When Cs2HAuI6 in I4/mmm is calculated with PET-OMat-S (machine-learned potential), the energy of formation is -0.81 eV/atom.

When columbium (Nb) in Im-3m (-1.6% biaxial strain in the (110) plane) is calculated with ADP (force field), the energy relative to the unstrained cell is 6.469 meV/atom and the mean in-plane stress, positive in tension is -3.672 GPa.

We ran HSE06 hybrid DFT on LaAu2Cd2 in I4/mmm (on the lattice of LaAu2Zn2) and found that its elastic constant C33 is 204.1 GPa, its elastic constant C44 is 33.16 GPa and its Poisson's ratio (Hill average) is 0.419.

When In5SnBi2AsTe in P1 is calculated with MACE-MPA-0 (machine-learned potential), the lowest optical phonon at the zone centre (negative if imaginary) is 37.74 cm⁻¹.